crystal  space group  method  remark  formation energy [eV per atom]
AlIn$_{3}$N$_{3}$P  P3m1  DFT-LDA  doubtful: it includes the strain energy of another functional's geometry  -0.3
InGaAlAs3  C2221  r2SCAN+D4  doubtful: it includes the strain energy of another functional's geometry  -0.5